Simulation summary

Q: What does PBEsol on HSE06 geometries give for Be on Al's site next to Ge on Al's site in wurtzite AlN (space group P63mc) (charge -1, spin 1/2, about Cs symmetry, nucleus: Al with 4 N at 1.89 to 1.91 Å, 2.94 Å from the atom with the most spin, mean of 2 alike, the lower in isotropic coupling's size of 2 such) (remark: this charge is never the stable one; the isotropic part lacks core polarization)?
A: The isotropic ²⁷Al hyperfine coupling a is -6.45 MHz and the axial ²⁷Al hyperfine coupling b (A∥ = a + 2b) is 0.28 MHz.